First-principles data

Task: estimate the LDA result for a neutral Ge-on-Rh antisite in BaCaRh2Ge2 (P4mm) (24-atom cell).
Answer: density of states N(E) averaged over approximately E_F ± 0.4 eV 0.610 states/eV per atom

Task: estimate the BEEF-vdW result for Tl2HgBr4 (C2/m) (remark: doubtful: it includes the strain energy of another functional's geometry).
Answer: formation energy from the elements -0.85 eV/atom

Q: What does r²SCAN+rVV10 give for the (001) surface of Pt2Ni (I41/amd) (22.8 Å film)?
A: The WF is 5.48 eV.

Q: What does rev-vdW-DF2 give for the (100) face of orthorhombic IrRh (Pmmn) (12.1 Å thick film) (remark: doubtful: it includes the strain energy of another functional's geometry)?
A: The surface energy is 3.13 J m⁻².

Task: estimate the HSE06 result for a neutral Ru vacancy (next to 1 Ag, 9 Al and 4 Ru) in Ru2NiAgAl6 (Amm2) (30-atom cell).
Answer: density of states N(E) averaged over approximately E_F ± 0.4 eV 0.196 states/eV per atom

Task: estimate the TM result for the (10-11) face of body-centered cubic vanadium (10.2 Å thick film).
Answer: WF 4.92 eV
When V (Im-3m) is measured, the work function is 4.44 eV (contact potential).

Q: What does HSE06 give for the (100) face of orthorhombic Fe3Al2 (Fdd2) (8.6 Å thick film) (remark: doubtful: the cells may differ in a second way, such as a distortion that only some of them made, so their differences needn't come from the stated change)?
A: The density of states N(E) averaged over approximately E_F ± 0.2 eV is 0.299 states/eV per atom, the spin polarization near the Fermi level is -5.73 % and the largest on-site spin moment is 3.093 μB.

Q: What does v2-sregTM give for hexagonal Zr2Cr3Si (P63/mmc)?
A: The density of states N(E) averaged over approximately E_F ± 0.4 eV is 0.914 states/eV per atom.

Task: estimate the rigid-ion Morse (force field) result for rhombohedral Mg2GeO4 (magnesium orthogermanate) (R-3).
Answer: G_H 27.31 GPa, Young's modulus (Voigt–Reuss–Hill average) 75.38 GPa, elastic constant C11 137.8 GPa, elastic constant C12 92.06 GPa, elastic constant C13 76.49 GPa and elastic constant C33 181.7 GPa
Experiment gives Mg2GeO4 (spinel, Fd-3m) a shear modulus of 110 GPa (single crystal, 298 K).

Q: What does HSE03 give for a neutral Rh vacancy in Ba4RhO (P2/m) (24-atom cell)?
A: The density of states N(E) averaged over approximately E_F ± 0.4 eV is 0.673 states/eV per atom.

Task: estimate the HSE06+D3(BJ) result for a neutral Se monovacancy (V_Se) (site 2 of 4) in monoclinic Hf3ZrS2Se6 (Cm) (36 atoms/cell).
Answer: theoretical widest gap in the density of states around E_F 1.426 eV and theoretical HOMO-LUMO energy gap ΔE_HL 0.000 eV

Q: What does HSE06 give for Ge substituting for In (Ge_In) in chalcopyrite silver indium sulfide (1 of 8 replaced) (remark: doubtful: it includes the strain energy of another functional's geometry)?
A: The energy of substitution is 1.99 eV.

Task: estimate the PBEsol result for Mg substituting for Zn (Mg_Zn) in tetragonal Ni6Zn2N (P4/mmm) (1 of 8 replaced).
Answer: energy of substitution 0.00 eV

Q: What does MACE-MPA-0 (machine-learned potential) give for the (11-20) face of hexagonal ZrFeSb (P63mc) (6.5 Å thick film)?
A: The surface energy is 1.35 J m⁻².

Task: estimate the PBEsol result for cubic Mn5Ge3 (Im-3m).
Answer: mean atomic volume 11.6 Å3/atom

Q: What does r²SCAN give for the (110) face of tetragonal Ti2RuNiSb2 (I-42d) (4.2 Å thick film)?
A: The mean nearest-neighbor separation is 2.352 Å, the height difference between the highest and lowest nuclei in the film is 2.763 Å and the shortest interatomic distance is 2.215 Å.